Computed values

1. ClF3 on the 2×1 Si(100) surface, each dimer half OH- and half H-terminated, with the OH ends all on one side of the row, coverage 0.85 per nm², intact: HSE06-D3//r2SCAN+rVV10 (remark: not checked against measurements; at best metastable, as a reacted form is lower in r2SCAN+rVV10) adsorption energy (negative if bound) -0.49 eV
2. SiHMe3 adsorbed on Si0.5Ge0.5(100)-(2×1), with one Cl on each dimer atom, coverage 0.82 per nm², intact: rev-vdW-DF2//r2SCAN+rVV10 (remark: not checked against measurements; one random arrangement of the alloy) adsorption energy (negative if bound) -0.25 eV
3. CH3CCH adsorbed on Si/Ti-terminated C54-TiSi2(131) (axes a < b < c): RPBE//rev-vdW-DF2 (remark: the same calculation in rev-vdW-DF2 missed its lab check) adsorption energy E_ads (negative = bound) -1.95 eV, formation energy (reference species: CH4(g), H2(g)) 3.01 eV
4. C2H4 adsorbed on fluorinated rutile TiO2(110) with 5.2 terminal and 5.2 bridging F per nm², coverage 0.87 per nm², intact: RPBE-D3//r2SCAN+rVV10 (remark: not checked against measurements; depends on the slab's thickness; the surface is metastable, as it has a lower form) adsorption energy (negative if bound) -0.24 eV
5. TiI4 adsorbed on the α-quartz SiO2 (0001) surface (9.7 geminal silanols nm⁻²), coverage 0.70 per nm², intact: rev-vdW-DF2//r2SCAN+rVV10 (remark: the same calculation in r2SCAN+rVV10 missed its lab check) adsorption energy (negative if bound) -0.41 eV
6. SiMe3Cl adsorbed on fluorinated monoclinic HfO2(-111), with 18.3 F per nm², coverage 0.76 per nm², intact: HSE06-D3//r2SCAN+rVV10 (remark: not checked against measurements; the surface is metastable, as it has a lower form; a bond of the surface opens) adsorption energy (negative if bound) -0.93 eV
7. tBuOH adsorbed on amorphous Al2O3 with 7.2 OH per nm², coverage 0.90 per nm², intact: rev-vdW-DF2//r2SCAN+rVV10 (remark: not checked against measurements; one small patch, and a learned potential made the glass; the surface is metastable, as it has a lower form) adsorption energy (negative if bound) -1.05 eV
8. HfCl4 on hydroxyl-covered wurtzite ZnO(0001), bridging OH density 5.6 nm⁻², coverage 0.92 per nm², intact: HSE06-D3//r2SCAN+rVV10 (remark: not checked against measurements; the slab has an unscreened polarization field; a bond of the surface opens) adsorption energy (negative if bound) -4.12 eV
9. Sn(NMe2)4 adsorbed on TiN(111), with a full layer of NH in the places of the next N, coverage 1.08 per nm², intact: vdW-DF2 (remark: not checked against measurements; an idealized termination) adsorption energy (negative if bound) -0.80 eV
10. aniline adsorbed on bare monoclinic WO3(001), coverage 0.92 per nm², intact: rev-vdW-DF2//r2SCAN+rVV10 adsorption energy (negative if bound) -1.35 eV
11. SiH4 adsorbed on the clean β-Si3N4(10-10) surface, coverage 0.76 per nm², intact: RPBE-D3//r2SCAN+rVV10 (remark: not checked against measurements; at best metastable, as a reacted form is lower in r2SCAN+rVV10) adsorption energy (negative if bound) -0.57 eV
12. SiBrCl3 adsorbed on Si-terminated NbSi2(10-12): r2SCAN+rVV10//rev-vdW-DF2 (remark: the same calculation in rev-vdW-DF2 missed its lab check) adsorption energy E_ads (negative = bound) -0.44 eV, formation energy ΔE_f with respect to gaseous HCl, SiH4, HBr and H2 -3.71 eV
13. SiMe3(NHSiMe3) adsorbed on bare amorphous InGaZnO4, coverage 0.86 per nm², intact: HSE06-D3//r2SCAN+rVV10 (remark: not checked against measurements; one small patch, and a learned potential made the glass; a bond of the surface opens) adsorption energy (negative if bound) -2.36 eV
14. SiMe3(NHSiMe3) adsorbed on hydroxylated monoclinic ZrO2(-111), with 4.5 bridging OH per nm², coverage 0.75 per nm², intact: RPBE-D3//r2SCAN+rVV10 (remark: not checked against measurements; a bond of the surface opens) adsorption energy (negative if bound) -1.08 eV
15. SiCl2 adsorbed on the (010) surface of NiSi with mixed Ni/Si termination (lattice parameters b < a < c): rev-vdW-DF2 (remark: this method missed its lab check) adsorption energy E_ads (negative = bound) -2.65 eV, formation energy relative to HCl(g), SiH4(g) and H2(g) -2.85 eV
16. O(ads) on bare RuO2(110), atomic adsorption, coverage 0.85 per nm²: r2SCAN+rVV10 (remark: this method missed its lab check; may include a change of the slab's magnetic state; the slab's magnetism is unchecked; the slab's magnetism is probably much exaggerated) adsorption energy (negative if bound) -3.88 eV, adsorption energy per half O2 molecule consumed, free O2 as reference -1.05 eV
17. MoOI adsorbed on the Si-terminated Mo3Si(110) surface: optB88-vdW//rev-vdW-DF2 (remark: the same calculation in rev-vdW-DF2 missed its lab check) adsorption energy E_ads (negative = bound) -5.38 eV, ΔE_f [Mo(s), HI(g), H2O(g), H2(g) reference] -2.23 eV
18. AlClI2 adsorbed on Al/Ir-terminated IrAl(110): r2SCAN+rVV10//rev-vdW-DF2 (remark: the same calculation in rev-vdW-DF2 missed its lab check) adsorption energy E_ads (negative = bound) -3.56 eV, ΔE_f [Al(s), HCl(g), HI(g), H2(g) reference] -6.48 eV
19. Ru(CO)4 on Al-terminated RuAl(100) with 3.7 preadsorbed C2H5 per nm², 1.07 nm² cell: RPBE//rev-vdW-DF2 (remark: the same calculation in rev-vdW-DF2 missed its lab check on clean surfaces; it may split as it lands) adsorption energy E_ads (negative = bound) -0.11 eV, ΔΔE_ads vs. clean surface (positive = weaker binding) 1.86 eV
20. Si-terminated hexagonal MoSi2(10-11) with adsorbed MoOBr2: RPBE//rev-vdW-DF2 (remark: the same calculation in rev-vdW-DF2 missed its lab check) adsorption energy E_ads (negative = bound) -2.75 eV, ΔE_f [Mo(s), HBr(g), H2O(g), H2(g) reference] -2.34 eV
21. BH3 adsorption complex on clean Cu(111), coverage 1.14 per nm², intact: vdW-DF2 (remark: the same calculation in r2SCAN+rVV10 missed its lab check; counts from the monomer, though the vapour can be largely dimers) adsorption energy (negative if bound) -0.58 eV
22. H2O2 on the (111) surface of rhodium precovered with 6.0 CH3C species per nm², 1.01 nm² cell: r2SCAN+rVV10//rev-vdW-DF2 (remark: the same calculation in rev-vdW-DF2 missed its lab check on clean surfaces; the slab's lower magnetic state isn't used) adsorption energy E_ads (negative = bound) -0.85 eV
23. ethanethiol adsorbed on clean Pt(111), coverage 0.94 per nm², intact: vdW-DF2 (remark: the same calculation in r2SCAN+rVV10 missed its lab check) adsorption energy (negative if bound) -1.07 eV
24. CpH adsorbed on bare Mo(110), coverage 0.89 per nm², intact: rev-vdW-DF2 (remark: the same calculation in r2SCAN+rVV10 missed its lab check) adsorption energy (negative if bound) -2.53 eV
25. SiH3(NiPr2) adsorbed on a free monolayer of MoS2, with one top S in 16 missing, coverage 0.72 per nm², intact: RPBE-D3//r2SCAN+rVV10 (remark: not checked against measurements) adsorption energy (negative if bound) -0.60 eV
26. AlH2Cl_ads on ruthenium (0001): rev-vdW-DF2 (remark: this method missed its lab check) adsorption energy E_ads (negative = bound) -3.59 eV, formation energy relative to Al(s), HCl(g) and H2(g) -3.77 eV
27. C2H2 on the silicon-terminated PtSi(011) surface, Miller index referred to axes b < a < c: rev-vdW-DF2 (remark: this method missed its lab check) adsorption energy E_ads (negative = bound) -2.28 eV, formation energy (reference species: CH4(g), H2(g)) 2.22 eV
28. Rh(CH2CHCH2)3 adsorbed on Si-terminated MnP-type RhSi(011) (axes b < a < c): RPBE//rev-vdW-DF2 (remark: the same calculation in rev-vdW-DF2 missed its lab check) adsorption energy E_ads (negative = bound) -0.20 eV, formation energy relative to Rh(s), CH4(g) and H2(g) 11.30 eV
29. CF2 adsorption complex on clean Ni(111), coverage 1.20 per nm², intact: rev-vdW-DF2 (remark: the same calculation in r2SCAN+rVV10 missed its lab check) adsorption energy (negative if bound) -2.45 eV
30. HF adsorbed on AlN(0001) with NH2 on 3/4 of the top Al atoms and NH3 on the remaining 1/4, coverage 1.00 per nm², intact: RPBE-D3//r2SCAN+rVV10 (remark: not checked against measurements; the slab has an unscreened polarization field; at best metastable, as a reacted form is lower in r2SCAN+rVV10) adsorption energy (negative if bound) -0.40 eV
31. H2Se adsorption complex on clean W(110), coverage 0.88 per nm², intact: rev-vdW-DF2 (remark: the same calculation in r2SCAN+rVV10 missed its lab check; at best metastable, as a reacted form is lower in r2SCAN+rVV10) adsorption energy (negative if bound) -1.04 eV
32. HI adsorbed on Si-terminated ZrSi2(021) (axes c < a < b): rev-vdW-DF2 (remark: this method missed its lab check) adsorption energy E_ads (negative = bound) -0.49 eV